Calculated properties

We ran LAK on r²SCAN geometries on an In atom (neighbours O at 2.05, 2.07, 2.17, 2.20 and 2.22 Å; nearest metal Zn at 2.92 Å; 2.39 Å from the defect) at an O vacancy (charge +2; the missing O was bonded to 1 In and 3 Zn; nearest metals Zn at 2.0 Å, Zn at 2.0 Å, Zn at 2.3 Å, In at 2.4 Å and In at 3.3 Å) in amorphous oxide with a metal composition of In:Ga:Zn = 1:1:2 (remark: such values missed their lab check, which had only other elements; a learned potential made the glass; includes a lasting rearrangement of the glass) and found that its ¹¹⁵In C_Q is 339 MHz and its quadrupole asymmetry parameter η is 0.77.
We ran HSE06 on r²SCAN geometries on an In atom (neighbours O at 2.15, 2.21, 2.25, 2.30 and 2.48 Å; H at 1.76 Å; nearest metal Zn at 2.91 Å; 1.76 Å from the defect) at an O vacancy holding two H (charge 0; as two H on metals; the missing O was bonded to 2 Ga and 1 Zn; nearest metals Ga at 1.7 Å, Ga at 1.9 Å, Zn at 3.4 Å, In at 3.9 Å and Ga at 4.1 Å) in InGaZnO₄ (amorphous, low density, 5.24 g/cm³) (remark: such values missed their lab check, which had only other elements; a learned potential made the glass; the sign means little, as η is near 1) and found that its ¹¹⁵In C_Q is -315 MHz and its quadrupole asymmetry parameter η is 0.96.
When an In atom (neighbours O at 2.11, 2.11, 2.20, 2.21 and 2.53 Å; H at 1.79 Å; nearest metal Ga at 3.32 Å; 1.79 Å from the defect) at an O vacancy holding one H (charge -1; as H on metal; the missing O was bonded to 3 In; nearest metals In at 1.7 Å, In at 2.1 Å, In at 2.3 Å, Ga at 3.0 Å and Zn at 3.1 Å) in amorphous oxide with a metal composition of In:Ga:Zn = 4:2:3 is calculated with DFT (r2SCAN) (remark: such values missed their lab check, which had only other elements; a learned potential made the glass; it may ionize in a larger cell; metals trap two of the electrons, and in HSE06 such forms are almost never as stable as charge +1), the ¹¹⁵In C_Q is 302 MHz and the quadrupole asymmetry parameter η is 0.71.
We ran HSE06 on r²SCAN geometries on an In atom (bonded to 5 O; 3.91 Å from the defect) at an O vacancy holding two H (charge +2; as one H on metal and a hydroxyl; the missing O was bonded to 3 In and 1 Zn; nearest metals Zn at 1.9 Å, In at 2.1 Å, In at 2.2 Å, In at 2.4 Å and In at 3.6 Å) in amorphous oxide with a metal composition of In:Ga:Zn = 4:1:1 (remark: such values missed their lab check, which had only other elements; a learned potential made the glass) and found that its ¹¹⁵In C_Q is -159 MHz.
When an In atom (bonded to 5 O; to 6 O without the defect; 3.15 Å from the defect) at an O vacancy holding two H (charge +2; as one H on metal and a hydroxyl; the missing O was bonded to 2 In, 1 Ga and 1 Zn; nearest metals Ga at 1.9 Å, Zn at 2.4 Å, In at 2.7 Å, In at 3.0 Å and In at 3.7 Å) in amorphous oxide with a metal composition of In:Ga:Zn = 3:2:1 is calculated with HSE06 on r²SCAN geometries (remark: such values missed their lab check, which had only other elements; a learned potential made the glass), the ¹¹⁵In C_Q is 239 MHz.
We ran r²SCAN with semicore states on an In atom (bonded to 6 O at 2.08 to 2.53 Å) in amorphous ternary oxide containing indium and gallium in a mole ratio of 3 to 1 (defect-free, quenched sample 1) (remark: such values missed their lab check, which had only other elements; a learned potential made the glass) and found that its ¹¹⁵In C_Q is 283 MHz.
When an In atom (with a share of the trapped electrons; neighbours O at 2.16, 2.24, 2.24, 2.29 and 2.43 Å; nearest metal Zn at 2.66 Å; 2.57 Å from the defect) at interstitial H (charge -1; as a hydroxyl; nearest metals Zn at 2.5 Å, In at 2.6 Å, Ga at 2.6 Å, Zn at 2.6 Å and Zn at 2.7 Å) in amorphous oxide with a metal composition of In:Ga:Zn = 2:1:2 is calculated with HSE06 on r²SCAN geometries (remark: such values missed their lab check, which had only other elements; a learned potential made the glass; it may ionize in a larger cell; metals trap two of the electrons, and in HSE06 such forms are almost never as stable as charge +1; the sign means little, as η is near 1), the ¹¹⁵In C_Q is -276 MHz and the quadrupole asymmetry parameter η is 0.89.
We ran DFT (r2SCAN) on an In atom (bonded to 4 O; to 5 O without the defect; 3.87 Å from the defect) at an O vacancy (charge 0; the missing O was bonded to 1 In and 2 Ga; nearest metals Ga at 1.5 Å, Ga at 1.6 Å, In at 2.3 Å, In at 3.5 Å and Ga at 3.6 Å) in amorphous ternary oxide containing indium and gallium in a mole ratio of 1 to 1 (remark: such values missed their lab check, which had only other elements; a learned potential made the glass; includes a lasting rearrangement of the glass) and found that its ¹¹⁵In C_Q is -308 MHz and its quadrupole asymmetry parameter η is 0.60.
We ran DFT (r2SCAN) on an In atom (bonded to 6 O at 2.11 to 2.33 Å) in amorphous oxide with a metal composition of In:Ga:Zn = 5:1:3 (defect-free, quenched sample 4) (remark: such values missed their lab check, which had only other elements; a learned potential made the glass) and found that its ¹¹⁵In C_Q is 222 MHz and its quadrupole asymmetry parameter η is 0.60.
We ran LAK on r²SCAN geometries on an In atom (bonded to 6 O; to 5 O without the defect; 3.55 Å from the defect) at interstitial H (charge -1; as a hydroxyl; nearest metals In at 2.6 Å, Zn at 2.6 Å, In at 2.7 Å, In at 2.8 Å and Zn at 2.9 Å) in amorphous oxide with a metal composition of In:Ga:Zn = 10:1:1 (remark: such values missed their lab check, which had only other elements; a learned potential made the glass; it may ionize in a larger cell; metals trap two of the electrons, and in HSE06 such forms are almost never as stable as charge +1; the sign means little, as η is near 1) and found that its ¹¹⁵In C_Q is 236 MHz.
When an In atom (bonded to 6 O at 2.14 to 2.27 Å) in amorphous oxide with a metal composition of In:Ga:Zn = 3:1:2 (defect-free, quenched sample 1) is calculated with r²SCAN with semicore states (remark: such values missed their lab check, which had only other elements; a learned potential made the glass), the ¹¹⁵In C_Q is 124 MHz.
We ran HSE06 on r²SCAN geometries on an In atom (bonded to 6 O; 3.56 Å from the defect) at interstitial H (charge -1; as H on metal; nearest metals In at 1.8 Å, In at 2.2 Å, In at 2.5 Å, In at 3.0 Å and In at 3.2 Å) in amorphous ternary oxide containing indium and gallium in a mole ratio of 2 to 1 (remark: such values missed their lab check, which had only other elements; a learned potential made the glass; usually not the lowest form at this charge; includes a lasting rearrangement of the glass) and found that its ¹¹⁵In C_Q is -418 MHz.